Relaxed structures from a DFT study of the ligand transfer F* + Ti(NMe2)4 → NMe2* + TiF(NMe2)3, which hands NMe2 to a top Hf atom (originally bonded to 6 F) on HfF4(100)

They can include metastable forms and reference structures, such as a clean host or a free molecule. Learned potentials proposed many of the starting structures, and made any amorphous part.

A molecule (C8H24N4Ti), relaxed in r2SCAN+rVV10:
37
C8H24N4Ti
Ti 0.004 0.001 0.006
N 0.691 -1.393 1.121
C 0.947 -2.778 0.811
C 1.096 -1.043 2.465
H 0.401 -3.451 1.49
H 2.016 -3.024 0.905
H 0.639 -3.004 -0.211
H 0.543 -1.622 3.219
H 0.912 0.018 2.66
H 2.168 -1.233 2.63
N -1.782 0.413 0.555
C -2.611 1.173 -0.355
C -2.497 0.003 1.738
H -2.973 2.103 0.108
H -3.496 0.601 -0.674
H -2.05 1.446 -1.254
H -2.875 0.869 2.301
H -1.845 -0.572 2.397
H -3.367 -0.624 1.49
N 1.09 1.569 0.151
C 2.527 1.4 0.134
C 0.7 2.944 0.341
H 2.791 0.346 0.009
H 2.99 1.753 1.068
H 2.991 1.96 -0.692
H 1.082 3.588 -0.465
H 1.09 3.349 1.288
H -0.387 3.034 0.36
N 0.011 -0.589 -1.813
C -1.01 -1.529 -2.224
C 0.849 -0.171 -2.91
H -0.571 -2.453 -2.628
H -1.661 -1.108 -3.006
H -1.644 -1.805 -1.376
H 0.262 0.311 -3.707
H 1.371 -1.025 -3.367
H 1.598 0.543 -2.566

A slab (C8F128H24Hf32N4Ti), relaxed in r2SCAN+rVV10 with the first 54 atoms held:
197
Lattice="12.5099 0 0 -3.1301 12.1119 0 0 0 32.5" pbc="T T F"
F 6.862 3.337 6
F -0.847 4.198 6.009
F -0.958 9.393 6
F 3.844 10.254 6.009
F 12.185 1.041 6.611
F 3.534 3.062 6.595
F 4.365 7.097 6.611
F 8.224 9.118 6.595
F 9.27 5.714 6.898
F 1.45 11.769 6.898
F 7.005 0.626 7.086
F -0.815 6.682 7.086
F 9.272 3.13 7.294
F 1.452 9.186 7.294
Hf 7.364 2.529 7.61
Hf 10.753 4.718 7.566
Hf -0.456 8.585 7.61
Hf 2.933 10.774 7.566
F 1.586 2.205 8.095
F 6.276 8.261 8.095
F 4.196 5.037 8.199
F 8.885 11.093 8.199
F 5.468 2.561 8.308
F 10.158 8.617 8.308
F 11.482 2.902 8.389
F 3.661 8.958 8.389
Hf -0.117 1.059 8.47
Hf 3.429 3.119 8.461
Hf 4.573 7.115 8.47
Hf 8.118 9.175 8.461
F 7.421 4.031 8.985
F -0.319 5.206 9.028
F -0.399 10.087 8.985
F 4.371 11.262 9.028
F 1.973 4.347 9.243
F 6.662 10.404 9.243
F 10.512 0.708 9.254
F 3.602 1.217 9.28
F 8.157 1.512 9.276
F 6.129 6.044 9.302
F 2.691 6.764 9.254
F 8.292 7.274 9.28
F 0.337 7.568 9.277
F -1.691 12.1 9.302
F 9.638 5.04 9.384
F 1.818 11.096 9.384
F 0.243 1.979 10.409
F 4.248 3.604 10.396
Hf 7.881 5.522 10.368
Hf 1.084 5.927 10.354
F 4.932 8.034 10.41
F 8.938 9.661 10.396
Hf 0.06 11.578 10.368
Hf 5.774 11.983 10.354
F 7.152 0.316 11.406
F 0.609 4.204 11.45
F 6.287 4.603 11.421
F 2.779 5.4 11.412
F -0.665 6.36 11.411
F -1.532 10.651 11.411
F 7.469 11.456 11.415
F 4.668 0.394 11.499
F 2.288 0.92 11.52
F 9.43 1.507 11.53
F 8.658 3.91 11.464
F 9.351 6.444 11.505
F 6.98 6.981 11.523
F 1.623 7.57 11.509
F 0.849 9.973 11.459
F 5.301 10.26 11.454
F 0.005 0.39 12.346
Hf 0.914 2.278 12.336
Hf 4.383 4.428 12.313
F 4.692 6.446 12.341
Hf 5.605 8.324 12.336
Hf 9.077 10.483 12.307
F 2.785 3.082 12.359
F 7.473 9.14 12.373
F 5.17 2.575 12.743
F 11.42 2.57 12.709
F 3.607 8.632 12.71
F 9.854 8.625 12.734
Hf 5.961 0.712 13.106
F 7.551 2.071 13.117
Hf 9.429 2.877 13.13
F 10.34 4.75 13.063
Hf 10.652 6.764 13.113
F -0.267 8.122 13.079
Hf 1.611 8.918 13.119
F 2.515 10.811 13.084
F 0.894 3.62 13.931
F 5.682 4.77 13.945
F 5.59 9.666 13.935
F -2.122 10.816 13.918
F 4.494 11.836 13.9
F 4.015 0.526 13.969
F 9.749 0.999 14.041
F 1.616 1.225 14.026
F 8.091 4.194 14.026
F 3.176 4.911 13.961
F -0.221 5.786 13.953
F 8.716 6.569 14.007
F 1.914 7.035 14.009
F 0.259 10.239 13.994
F 7.869 10.976 13.972
F 6.272 7.261 14.053
F -1.721 7.518 15.03
F 2.338 9.246 15.042
F 6.065 1.403 15.052
F 10.202 3.219 15.051
Hf 1.45 5.277 15.093
Hf 7.137 5.684 15.115
Hf 6.117 11.332 15.055
Hf -0.652 11.741 15.063
F 2.335 3.634 16.014
F 7.01 9.74 16.036
F 8.307 0.764 16.134
F 4.526 10.492 16.144
F -2.436 12.107 16.118
F 6.759 3.866 16.164
F -0.167 4.445 16.171
F 8.895 5.204 16.227
F 0.501 6.855 16.158
F -1.066 9.996 16.179
F 1.111 11.257 16.166
F 5.419 5.931 16.323
F 2.861 1.147 16.402
F 2.778 6.048 16.432
F 7.547 7.234 16.37
F 10.58 0.006 16.472
Hf 6.884 1.984 16.981
Hf 10.459 4.119 16.975
Hf -0.94 8.084 16.956
F 9.558 8.5 16.969
Hf 2.653 10.136 16.976
F 4.883 2.43 17.143
F 3.674 8.339 17.067
F 11.522 2.289 17.172
F 8.805 2.87 17.234
F 0.954 8.977 17.301
F 6.198 0.052 17.363
F 10.886 6.146 17.359
Hf 12.05 0.443 17.819
Hf 2.875 2.659 17.836
Hf 7.662 8.805 17.811
Hf 4.203 6.537 17.965
F 3.835 4.511 18.11
F 5.887 7.714 18.087
F 8.955 10.567 18.107
F 1.343 1.113 18.373
F 1.342 3.651 18.39
F 6.538 10.126 18.635
F -1.083 8.381 18.812
F 6.901 2.165 18.855
F 10.449 4.037 18.854
F 2.793 10.071 18.856
F 2.675 7.098 19.062
H -0.016 5.128 19.274
F 8.346 7.864 19.312
F 11.221 0.714 19.481
F 3.577 2.123 19.515
H 6.713 5.213 19.508
H 0.603 6.772 19.489
H 5.383 4.067 19.811
C 0.275 5.878 20.009
N 4.846 6.123 19.993
C 5.814 5.018 20.113
H 6.467 7.453 20.405
H 4.869 8.21 20.463
H -0.622 6.132 20.589
C 5.425 7.295 20.685
H 0.552 3.391 20.813
N 1.318 5.35 20.873
H 1.313 9.555 21.021
H 6.154 4.924 21.148
Ti 2.926 6.297 21.209
H 0.468 8.009 21.167
H 3.865 3.601 21.544
C 0.825 4.162 21.545
C 1.179 8.668 21.654
H 5.411 7.12 21.768
N 2.455 8.012 21.89
H 3.568 9.807 21.948
H -0.08 4.396 22.121
H 1.565 3.753 22.226
C 4.016 3.964 22.563
C 3.347 8.931 22.573
H 0.738 8.998 22.604
N 3.611 5.35 22.705
H 5.074 3.824 22.822
H 4.288 8.462 22.852
H 3.434 3.317 23.234
H 2.876 9.298 23.495
C 3.761 5.804 24.07
H 3.387 6.818 24.186
H 4.813 5.774 24.391
H 3.198 5.155 24.756

A slab (C8F128H24Hf32N4Ti), relaxed in r2SCAN+rVV10 with the first 54 atoms held:
197
Lattice="12.5099 0 0 -3.1301 12.1119 0 0 0 32.5" pbc="T T F"
F 6.862 3.337 6
F -0.847 4.198 6.009
F -0.958 9.393 6
F 3.844 10.254 6.009
F 12.185 1.041 6.611
F 3.534 3.062 6.595
F 4.365 7.097 6.611
F 8.224 9.118 6.595
F 9.27 5.714 6.898
F 1.45 11.769 6.898
F 7.005 0.626 7.086
F -0.815 6.682 7.086
F 9.272 3.13 7.294
F 1.452 9.186 7.294
Hf 7.364 2.529 7.61
Hf 10.753 4.718 7.566
Hf -0.456 8.585 7.61
Hf 2.933 10.774 7.566
F 1.586 2.205 8.095
F 6.276 8.261 8.095
F 4.196 5.037 8.199
F 8.885 11.093 8.199
F 5.468 2.561 8.308
F 10.158 8.617 8.308
F 11.482 2.902 8.389
F 3.661 8.958 8.389
Hf -0.117 1.059 8.47
Hf 3.429 3.119 8.461
Hf 4.573 7.115 8.47
Hf 8.118 9.175 8.461
F 7.421 4.031 8.985
F -0.319 5.206 9.028
F -0.399 10.087 8.985
F 4.371 11.262 9.028
F 1.973 4.347 9.243
F 6.662 10.404 9.243
F 10.512 0.708 9.254
F 3.602 1.217 9.28
F 8.157 1.512 9.276
F 6.129 6.044 9.302
F 2.691 6.764 9.254
F 8.292 7.274 9.28
F 0.337 7.568 9.277
F -1.691 12.1 9.302
F 9.638 5.04 9.384
F 1.818 11.096 9.384
F 0.243 1.979 10.409
F 4.248 3.604 10.396
Hf 7.881 5.522 10.368
Hf 1.084 5.927 10.354
F 4.932 8.034 10.41
F 8.938 9.661 10.396
Hf 0.06 11.578 10.368
Hf 5.774 11.983 10.354
F 7.154 0.313 11.41
F 0.612 4.202 11.447
F 6.283 4.604 11.423
F 2.781 5.402 11.417
F -0.666 6.347 11.415
F -1.533 10.651 11.407
F 7.472 11.459 11.406
F 4.672 0.403 11.49
F 2.29 0.921 11.519
F 9.428 1.511 11.526
F 8.657 3.91 11.463
F 9.346 6.44 11.518
F 6.977 6.98 11.521
F 1.624 7.57 11.509
F 0.842 9.981 11.476
F 5.302 10.261 11.452
F 0.009 0.389 12.342
Hf 0.913 2.278 12.339
Hf 4.381 4.429 12.318
Hf 5.605 8.324 12.332
Hf 9.078 10.483 12.301
F 2.784 3.082 12.358
F 4.69 6.45 12.356
F 7.471 9.142 12.366
F 11.419 2.569 12.719
F 3.604 8.635 12.693
F 9.85 8.624 12.73
F 5.164 2.576 12.757
F -0.266 8.119 13.049
Hf 5.955 0.708 13.102
F 7.547 2.071 13.121
Hf 9.425 2.879 13.131
F 10.342 4.751 13.071
Hf 10.658 6.768 13.119
Hf 1.615 8.913 13.128
F 2.501 10.81 13.085
F 0.895 3.632 13.928
F 5.681 4.782 13.949
F 5.58 9.661 13.928
F -2.113 10.807 13.913
F 7.867 10.993 13.944
F 4.482 11.823 13.904
F 3.998 0.499 13.955
F 9.738 0.995 14.023
F 1.613 1.224 14.026
F 8.083 4.21 14.014
F 3.174 4.896 13.978
F -0.232 5.794 13.985
F 8.739 6.582 14.044
F 1.903 7.037 14.022
F 6.3 7.272 14.048
F 0.266 10.184 14.066
F 6.062 1.386 15.042
F -1.7 7.571 15.027
F 2.413 9.242 15.038
Hf 6.116 11.326 15.043
F 10.17 3.215 15.061
Hf 1.453 5.274 15.118
Hf 7.139 5.695 15.118
Hf -0.665 11.733 15.075
F 7.087 9.725 15.952
F 0.667 0.011 16.102
F 8.321 0.775 16.112
F 2.26 3.62 16.06
F 6.734 3.86 16.152
F -0.176 4.416 16.186
F 8.863 5.197 16.246
F 0.505 6.808 16.195
F -1.104 10.026 16.242
F 4.568 10.454 16.169
F 1.127 11.277 16.157
F 5.443 5.991 16.304
F 10.585 0.016 16.428
F 2.827 1.137 16.402
F 2.834 6.06 16.415
F 7.537 7.239 16.425
Hf 6.887 1.976 16.964
Hf 10.447 4.128 16.987
Hf -0.925 8.077 16.964
Hf 2.645 10.146 16.968
F 4.882 2.337 17.094
F 9.562 8.45 17.062
F 11.47 2.298 17.2
F 0.948 8.964 17.186
F 6.264 0.035 17.348
F 8.789 2.879 17.269
F 10.868 6.141 17.318
F 3.627 8.36 17.281
Hf 12.02 0.446 17.801
Hf 2.905 2.649 17.846
Hf 7.641 8.859 17.787
F 3.992 4.438 17.942
Hf 4.25 6.479 18.009
F 8.993 10.575 18.074
F 5.875 7.794 18.194
F 1.263 1.233 18.335
F 6.528 10.321 18.388
F 1.57 3.776 18.621
H 6.704 4.753 18.617
F 6.86 2.174 18.843
F -0.969 8.246 18.836
F 2.464 10.201 18.844
F 10.461 4.098 18.868
F 2.758 6.709 19.157
H 7.321 6.263 19.339
F 3.619 1.868 19.419
F 11.179 0.648 19.472
C 6.692 5.396 19.508
F 8.277 8.207 19.46
H 4.883 9.805 19.661
N 5.3 5.788 19.856
H 4.944 3.684 19.952
H 7.137 4.804 20.312
H 3.728 8.636 20.323
C 4.681 4.596 20.486
H 3.597 4.695 20.535
C 4.497 9.372 20.585
H 7.015 10.223 20.905
H 3.99 10.169 21.143
H 8.007 7.092 21.446
N 5.564 8.767 21.362
H 5.083 4.456 21.5
Ti 5.237 6.959 21.682
C 6.578 9.713 21.77
H 8.505 5.588 22.235
H 1.685 7.694 22.187
H 7.373 9.212 22.319
C 7.968 6.534 22.384
H 6.14 10.483 22.419
H 2.998 8.838 22.51
H 2.142 5.242 22.59
N 3.563 6.808 22.575
N 6.597 6.304 22.81
C 2.591 7.868 22.782
H 3.778 4.755 23.057
C 3.05 5.563 23.119
H 8.516 7.114 23.138
H 2.294 7.913 23.837
H 6.976 4.602 23.996
C 6.524 5.601 24.071
H 2.789 5.689 24.179
H 5.49 5.493 24.395
H 7.069 6.148 24.852

A slab (C8F128H24Hf32N4Ti), relaxed in r2SCAN+rVV10 with the first 54 atoms held:
197
Lattice="12.5099 0 0 -3.1301 12.1119 0 0 0 32.5" pbc="T T F"
F 6.862 3.337 6
F -0.847 4.198 6.009
F -0.958 9.393 6
F 3.844 10.254 6.009
F 12.185 1.041 6.611
F 3.534 3.062 6.595
F 4.365 7.097 6.611
F 8.224 9.118 6.595
F 9.27 5.714 6.898
F 1.45 11.769 6.898
F 7.005 0.626 7.086
F -0.815 6.682 7.086
F 9.272 3.13 7.294
F 1.452 9.186 7.294
Hf 7.364 2.529 7.61
Hf 10.753 4.718 7.566
Hf -0.456 8.585 7.61
Hf 2.933 10.774 7.566
F 1.586 2.205 8.095
F 6.276 8.261 8.095
F 4.196 5.037 8.199
F 8.885 11.093 8.199
F 5.468 2.561 8.308
F 10.158 8.617 8.308
F 11.482 2.902 8.389
F 3.661 8.958 8.389
Hf -0.117 1.059 8.47
Hf 3.429 3.119 8.461
Hf 4.573 7.115 8.47
Hf 8.118 9.175 8.461
F 7.421 4.031 8.985
F -0.319 5.206 9.028
F -0.399 10.087 8.985
F 4.371 11.262 9.028
F 1.973 4.347 9.243
F 6.662 10.404 9.243
F 10.512 0.708 9.254
F 3.602 1.217 9.28
F 8.157 1.512 9.276
F 6.129 6.044 9.302
F 2.691 6.764 9.254
F 8.292 7.274 9.28
F 0.337 7.568 9.277
F -1.691 12.1 9.302
F 9.638 5.04 9.384
F 1.818 11.096 9.384
F 0.243 1.979 10.409
F 4.248 3.604 10.396
Hf 7.881 5.522 10.368
Hf 1.084 5.927 10.354
F 4.932 8.034 10.41
F 8.938 9.661 10.396
Hf 0.06 11.578 10.368
Hf 5.774 11.983 10.354
F 7.157 0.312 11.417
F 6.288 4.6 11.415
F 2.781 5.401 11.414
F -0.67 6.362 11.404
F -1.535 10.656 11.411
F 7.469 11.457 11.413
F 4.665 0.398 11.5
F 2.289 0.924 11.517
F 9.434 1.512 11.521
F 8.667 3.914 11.464
F 0.61 4.204 11.452
F 9.351 6.441 11.509
F 6.979 6.979 11.523
F 1.618 7.565 11.519
F 0.839 9.971 11.463
F 5.301 10.259 11.452
F 0.004 0.391 12.346
Hf 0.916 2.274 12.334
Hf 4.386 4.429 12.313
F 4.693 6.448 12.348
Hf 5.605 8.326 12.335
Hf 9.075 10.484 12.309
F 2.786 3.084 12.362
F 7.471 9.14 12.369
F 5.168 2.575 12.74
F 11.423 2.573 12.715
F 3.604 8.631 12.703
F 9.855 8.626 12.733
Hf 5.956 0.713 13.113
F 7.552 2.066 13.116
Hf 9.429 2.87 13.13
F 10.34 4.754 13.093
Hf 10.656 6.768 13.109
F -0.269 8.128 13.08
Hf 1.612 8.925 13.125
F 2.508 10.812 13.064
F 0.901 3.615 13.931
F 5.695 4.771 13.932
F -0.194 5.79 13.915
F 5.577 9.672 13.931
F -2.119 10.813 13.918
F 4.461 11.83 13.94
F 4.015 0.514 13.984
F 9.734 0.975 14.018
F 1.615 1.219 14.026
F 8.086 4.201 14
F 3.176 4.913 13.97
F 8.714 6.594 14.001
F 1.921 7.053 14.034
F 6.29 7.276 14.049
F 0.265 10.227 14.029
F 7.867 10.976 13.965
F 6.058 1.436 15.047
F -1.717 7.492 15.035
F 2.375 9.274 15.039
F 10.164 3.182 15.057
Hf 1.437 5.272 15.078
Hf 7.163 5.69 15.095
Hf 6.113 11.325 15.064
Hf -0.667 11.739 15.084
F 7.044 9.714 15.994
F 8.308 0.792 16.133
F 2.302 3.668 16.051
F -0.19 4.433 16.126
F -2.45 12.093 16.125
F 6.771 3.895 16.171
F 8.923 5.208 16.184
F 5.41 5.964 16.219
F 0.495 6.822 16.17
F -1.091 9.982 16.199
F 4.544 10.481 16.177
F 1.082 11.266 16.199
F 2.828 1.167 16.407
F 2.797 6.081 16.423
F 7.512 7.204 16.441
F 7.44 12.109 16.458
Hf 6.872 2.004 16.98
Hf 10.467 4.106 16.983
Hf -0.946 8.064 16.976
F 9.547 8.461 17.029
Hf 2.643 10.158 16.977
F 11.527 2.268 17.108
F 4.871 2.448 17.123
F 3.653 8.331 17.111
F 6.193 0.064 17.334
F 8.799 2.901 17.294
F 0.958 8.961 17.261
F 10.881 6.125 17.365
Hf 12.022 0.443 17.821
Hf 7.616 8.812 17.828
Hf 2.859 2.665 17.873
Hf 4.22 6.507 17.859
F 3.845 4.503 18.124
F 8.918 10.568 18.105
F 5.868 7.675 18.254
F 1.295 1.15 18.38
F 1.387 3.712 18.496
F 6.444 10.19 18.475
F 10.642 3.997 18.848
F -1.011 8.266 18.841
F 6.872 2.142 18.855
H 8.136 5.417 18.934
F 2.742 10.088 18.85
H 5.695 5.529 19.056
F 11.123 0.715 19.445
F 3.177 6.856 19.386
F 8.348 8.115 19.423
F 3.605 2.019 19.48
H 5.791 4.073 20.004
C 8.16 5.143 20.01
H 8.211 4.049 20.061
C 5.813 5.161 20.163
H 5.115 9.294 20.344
H 9.081 5.552 20.421
H 4.92 5.473 20.707
N 6.998 5.664 20.693
H 7.23 10.461 20.994
H 4.621 7.866 21.274
H 9.538 7.89 21.278
C 5.12 8.838 21.341
N 6.464 8.697 21.87
H 10.668 6.753 22.021
H 4.501 9.472 21.991
C 7.158 9.96 21.97
Ti 7.07 6.938 22.231
C 9.889 7.498 22.235
H 8.167 9.812 22.359
H 6.631 10.648 22.646
H -2.146 8.325 22.782
N 8.8 6.921 22.999
H 6.784 4.36 23.246
N 5.849 6.227 23.496
H 5.049 4.271 23.587
C 5.974 4.819 23.818
H 3.806 6.405 24.001
H 4.724 7.925 23.967
H 9.994 5.607 24.136
C 4.778 6.868 24.223
C 9.237 6.392 24.271
H 8.396 5.972 24.821
H 6.188 4.669 24.886
H 9.691 7.179 24.89
H 4.934 6.788 25.309

A slab (C2F127H6Hf32N), relaxed in r2SCAN+rVV10 with the first 54 atoms held:
168
Lattice="12.5099 0 0 -3.1301 12.1119 0 0 0 32.5" pbc="T T F"
F 6.862 3.337 6
F -0.847 4.198 6.009
F -0.958 9.393 6
F 3.844 10.254 6.009
F 12.185 1.041 6.611
F 3.534 3.062 6.595
F 4.365 7.097 6.611
F 8.224 9.118 6.595
F 9.27 5.714 6.898
F 1.45 11.769 6.898
F 7.005 0.626 7.086
F -0.815 6.682 7.086
F 9.272 3.13 7.294
F 1.452 9.186 7.294
Hf 7.364 2.529 7.61
Hf 10.753 4.718 7.566
Hf -0.456 8.585 7.61
Hf 2.933 10.774 7.566
F 1.586 2.205 8.095
F 6.276 8.261 8.095
F 4.196 5.037 8.199
F 8.885 11.093 8.199
F 5.468 2.561 8.308
F 10.158 8.617 8.308
F 11.482 2.902 8.389
F 3.661 8.958 8.389
Hf -0.117 1.059 8.47
Hf 3.429 3.119 8.461
Hf 4.573 7.115 8.47
Hf 8.118 9.175 8.461
F 7.421 4.031 8.985
F -0.319 5.206 9.028
F -0.399 10.087 8.985
F 4.371 11.262 9.028
F 1.973 4.347 9.243
F 6.662 10.404 9.243
F 10.512 0.708 9.254
F 3.602 1.217 9.28
F 8.157 1.512 9.276
F 6.129 6.044 9.302
F 2.691 6.764 9.254
F 8.292 7.274 9.28
F 0.337 7.568 9.277
F -1.691 12.1 9.302
F 9.638 5.04 9.384
F 1.818 11.096 9.384
F 0.243 1.979 10.409
F 4.248 3.604 10.396
Hf 7.881 5.522 10.368
Hf 1.084 5.927 10.354
F 4.932 8.034 10.41
F 8.938 9.661 10.396
Hf 0.06 11.578 10.368
Hf 5.774 11.983 10.354
F 7.154 0.311 11.409
F 6.285 4.601 11.409
F 2.777 5.399 11.415
F -0.664 6.362 11.41
F -1.534 10.657 11.41
F 7.469 11.457 11.416
F 4.667 0.392 11.498
F 2.29 0.925 11.52
F 9.434 1.511 11.522
F 8.658 3.912 11.465
F 0.611 4.202 11.453
F 9.354 6.446 11.503
F 6.98 6.981 11.518
F 1.622 7.567 11.52
F 0.84 9.974 11.472
F 5.301 10.26 11.456
F 0.005 0.389 12.345
Hf 0.915 2.275 12.336
Hf 4.385 4.429 12.311
F 4.691 6.448 12.34
Hf 5.606 8.326 12.333
Hf 9.075 10.483 12.308
F 2.785 3.085 12.373
F 7.474 9.141 12.368
F 5.168 2.57 12.733
F 11.426 2.57 12.714
F 3.607 8.634 12.709
F 9.859 8.627 12.726
Hf 5.96 0.711 13.108
F 7.553 2.065 13.11
Hf 9.431 2.871 13.13
F 10.341 4.751 13.066
Hf 10.652 6.766 13.112
F -0.264 8.12 13.088
Hf 1.614 8.92 13.131
F 2.506 10.811 13.082
F 0.903 3.619 13.938
F 5.703 4.761 13.914
F -0.214 5.782 13.94
F 5.593 9.662 13.943
F -2.115 10.811 13.917
F 4.482 11.826 13.916
F 4.002 0.515 13.97
F 9.744 0.986 14.027
F 1.599 1.221 14.036
F 8.095 4.186 14.022
F 3.184 4.925 13.975
F 8.716 6.574 13.993
F 1.922 7.044 14.034
F 6.292 7.27 14.03
F 0.268 10.217 14.045
F 7.871 10.969 13.975
F 6.061 1.415 15.039
F 10.197 3.209 15.048
F -1.744 7.522 15.031
F 2.39 9.257 15.049
Hf 1.441 5.274 15.088
Hf 7.147 5.688 15.095
Hf 6.118 11.325 15.067
Hf -0.669 11.741 15.078
F 2.355 3.672 16.034
F 8.303 0.78 16.126
F 0.475 6.841 16.133
F 7.026 9.753 16.067
F -2.452 12.073 16.146
F 6.752 3.889 16.162
F -0.157 4.431 16.164
F 8.891 5.211 16.218
F 5.411 5.969 16.192
F -1.081 9.999 16.213
F 4.529 10.486 16.164
F 1.098 11.285 16.181
F 2.819 1.161 16.408
F 7.532 7.252 16.378
F 10.568 0.038 16.458
F 2.727 6.082 16.506
Hf 6.882 2.009 16.972
Hf 10.463 4.12 16.977
Hf -0.938 8.073 16.967
Hf 2.637 10.181 16.972
F 11.523 2.29 17.141
F 4.866 2.423 17.082
F 9.567 8.492 17.086
F 3.683 8.373 17.219
F 0.971 8.961 17.224
F 6.208 0.077 17.349
F 8.806 2.887 17.253
F 10.879 6.135 17.33
Hf 12.018 0.455 17.825
Hf 2.905 2.673 17.853
Hf 4.196 6.521 17.908
Hf 7.611 8.74 17.869
F 3.999 4.504 18.15
F 8.779 10.578 18.145
F 6.001 7.356 18.317
F 1.283 1.217 18.36
F 1.478 3.797 18.465
F 6.281 9.935 18.557
F 6.854 2.221 18.834
F 10.549 4.045 18.847
F -0.929 8.224 18.838
F 2.605 10.162 18.851
F 11.134 0.749 19.451
F 3.603 2.017 19.473
F 8.346 8.035 19.452
N 3.489 6.765 19.737
H 4.472 8.657 19.817
H 2.419 4.985 20.11
C 3.901 7.98 20.452
C 2.706 5.904 20.613
H 3.023 8.526 20.805
H 1.792 6.419 20.926
H 4.524 7.711 21.312
H 3.279 5.656 21.513

A molecule (C6FH18N3Ti), relaxed in r2SCAN+rVV10:
29
C6FH18N3Ti
F 1.792 -1.717 -0.675
Ti 0.528 -0.504 -0.199
N -1.162 -0.941 -0.924
C -2.466 -1.112 -0.333
C -1.127 -1.266 -2.336
H -2.827 -2.144 -0.444
H -3.209 -0.456 -0.809
H -2.431 -0.87 0.729
H -1.435 -2.304 -2.523
H -0.115 -1.146 -2.736
H -1.791 -0.608 -2.916
N 0.963 1.234 -0.802
C 2.327 1.629 -0.514
C 0.238 2.212 -1.573
H 2.846 0.847 0.051
H 2.36 2.548 0.088
H 2.902 1.809 -1.433
H 0.733 2.417 -2.533
H 0.164 3.168 -1.036
H -0.773 1.856 -1.775
N 0.326 -0.41 1.679
C 0.213 -1.705 2.322
C 0.347 0.689 2.611
H -0.723 -1.79 2.892
H 1.046 -1.889 3.014
H 0.22 -2.508 1.578
H 1.181 0.598 3.322
H -0.579 0.729 3.201
H 0.45 1.633 2.075

A molecule (C6FH18N3Ti), relaxed in r2SCAN+rVV10:
29
C6FH18N3Ti
F -0.847 2.294 -0.808
Ti -0.25 0.677 -0.239
N -1.575 -0.253 0.738
C -2.238 0.552 1.744
C -2.121 -1.582 0.622
H -2.132 0.11 2.745
H -3.311 0.66 1.536
H -1.807 1.558 1.782
H -3.192 -1.559 0.374
H -2.02 -2.138 1.566
H -1.597 -2.137 -0.156
N 1.257 0.848 0.89
C 2.278 1.738 0.373
C 1.558 0.34 2.205
H 3.244 1.224 0.271
H 2.428 2.608 1.027
H 1.999 2.114 -0.616
H 1.686 1.154 2.933
H 2.49 -0.243 2.203
H 0.753 -0.309 2.55
N 0.256 -0.43 -1.685
C 1.455 -1.178 -1.97
C -0.711 -0.468 -2.764
H 1.958 -0.807 -2.875
H 1.231 -2.241 -2.137
H 2.151 -1.104 -1.134
H -1.052 -1.494 -2.961
H -0.295 -0.067 -3.698
H -1.594 0.13 -2.514
